ordered NiCl$_{1.5}$Br$_{0.5}$ [C2/m, monoclinic], +3% biaxial strain in the (001) plane, other dimensions held by rev-vdW-DF2 → magnetization M 0.67 μ_B/atom
FeSrNO$_2$ [P4/mmm, tetragonal] by PBE+U → magnetization M 0.60 μ_B/atom
Ni$_2$PtFe [Pmma, orthorhombic] by r²SCAN+rVV10 → magnetization M 1.30 μ_B/atom
IrPdCoFe [Pmmm, orthorhombic] by DFT-PBEsol → magnetization M 1.21 μ_B/atom